WC run on La5Pt2 (C2/c), (001) surface, 3.6 Å film finished: work function = 1.71 eV
hybrid DFT (HSE06) run on monoclinic SnSeTe (C2/m), (110) surface plane, film thickness 15.1 Å (remark: doubtful: this k-mesh is coarse for a metal) finished: work function = 4.88 eV
DFT (r2SCAN) run on orthorhombic ScPdP (Pnma), (001) surface plane, film thickness 14.9 Å finished: work function = 3.02 eV
DFT-PBEsol run on Sc3GaO, (110) film, about 13 Å thick (on the ordered crystal's own axes), with Y for the outermost Sc finished: work function = 2.82 eV
optB88-vdW run on Pd4Cu3In2 (C2/m), (010) surface, 6.0 Å film finished: work function = 4.66 eV
hybrid DFT (HSE06) run on Ni2GaP (P21/c), (010) surface, 8.4 Å film finished: work function = 4.72 eV
DFT (r2SCAN) run on Ti4Ag3 (I4/mmm), (110) surface, 4.1 Å film finished: work function = 3.81 eV
DFT-PBEsol run on tetragonal La6ZnIn (I4/mmm), (100) surface plane, film thickness 13.2 Å finished: work function = 3.08 eV
SOGGA run on rhombohedral Ir2PdNi (R-3m), (11-20) surface plane, film thickness 6.7 Å finished: work function = 4.86 eV
DFT (r2SCAN) run on Ca3Mg2Al7, (100) slab, ~14 Å thick, indexed on the ordered crystal's axes, outermost Al replaced by Sn (remark: doubtful: a label or description may not fit the structure that was computed) finished: work function = 3.42 eV
DFT (r2SCAN) run on Pd2Ag7 (P-31m), (10-10) surface, 17.0 Å film finished: work function = 4.21 eV
DFT-PBEsol run on super-Cmcm indium(III) antimonide, (110) surface plane, film thickness 8.7 Å (remark: doubtful: the cells may differ in a second way, such as a distortion that only some of them made, so their differences needn't come from the stated change) finished: work function = 4.44 eV; vs measured: InSb (F-43m): work function = 4.75 eV (single crystal, (110) face, n-type)